First-principles data

We ran r²SCAN on the rubidium palladium gold fluoride Rb2PdAuF6 [Fm-3m] (remark: doubtful: a missing or small moment may come from starting with too little spin, or none) and found that its DOS within ~0.2 eV of EF is 0.309 states/eV per atom.
We ran HSE06 on BaPt2Sn2 intermetallic [I4/mmm] and found that its DOS within ~0.2 eV of EF is 0.449 states/eV per atom.
When the calcium rhodium thallium silicide CaRh2TlSi [I4mm] (pressure: 5 GPa) is calculated with r2SCAN+rVV10+SOC, the DOS within ~0.2 eV of EF is 0.384 states/eV per atom.
We ran HSE06 on Ta2VCN2 [Cm] and found that its DOS within ~0.2 eV of EF is 0.460 states/eV per atom.
When Cd3Pt4Li intermetallic [I4/mmm] is calculated with HSE06, the DOS within ~0.2 eV of EF is 0.245 states/eV per atom.
We ran N12 on the yttrium zirconium arsenide Y2ZrAs3 [I4/mmm] and found that its DOS within ~0.2 eV of EF is 0.284 states/eV per atom.
We ran LDA on niobium-germanium [Pm-3m] and found that its DOS within ~0.2 eV of EF is 1.079 states/eV per atom and its mean Fermi speed is 3.492 10⁵ m/s.
We ran GGA-PBEsol on Cd3BeN2O [P4/mmm] and found that its DOS within ~0.2 eV of EF is 0.097 states/eV per atom.
We ran GGA-PBEsol on VAu [P4/mmm] (on the lattice of VPt) and found that its DOS within ~0.2 eV of EF is 1.225 states/eV per atom, its mean Fermi speed is 3.495 10⁵ m/s, its orientationally averaged unscreened plasma frequency is 6.097 eV, its ħω_p,ab is 6.471 eV, its Drude plasma frequency for light polarized along c is 5.271 eV and its (ρλ)_avg over directions is 5.582 10⁻¹⁶ Ω m².
We ran r2SCAN+rVV10 on ZrTi2Al4 intermetallic [I4/mmm] and found that its DOS within ~0.2 eV of EF is 0.680 states/eV per atom.
We ran optB88-vdW on LaNi2Mg intermetallic [R-3m] (constrained to the LaNi2In lattice) and found that its DOS within ~0.2 eV of EF is 0.633 states/eV per atom and its mean Fermi speed is 3.551 10⁵ m/s.
We ran BEEF-vdW on Ti2PtLiIn2 intermetallic [P-6m2] and found that its DOS within ~0.2 eV of EF is 0.911 states/eV per atom.